First-principles data

Within r2SCAN, clinoenstatite (magnesium metasilicate) is found to have a formation enthalpy of -3.1 eV/atom. In the lab, it shows a formation enthalpy of -1547.8 kJ/mol (clinoenstatite, 298.15 K). Fe$_{4}$Ir in I4/m, #87 was studied in r2SCAN, where its formation enthalpy equals -0.1 eV/atom. LuCoGa in Pnma, #62 was studied in r2SCAN+rVV10, where its formation enthalpy equals -0.5 eV/atom. Zr$_{4}$Cd$_{2}$O in C2/m, #12 was studied in r2SCAN, where its formation enthalpy equals -0.9 eV/atom. Sm$_{2}$BiO$_{2}$ in I4/mmm, #139 was studied in r2SCAN+rVV10, where its formation enthalpy equals -2.9 eV/atom. Within r2SCAN, Ti$_{8}$C$_{2}$N$_{3}$ in R$\bar{3}$m, #166 is found to have a formation enthalpy of -1.3 eV/atom. Within r2SCAN, Ca$_{2}$GaPN$_{4}$ in I$\bar{4}$, #82 is found to have a formation enthalpy of -1.1 eV/atom. Within r2SCAN, Pt2Si in I4/mmm is found to have a formation enthalpy of -0.8 eV/atom. Measurements on it find a formation enthalpy of -213.4 kJ/mol.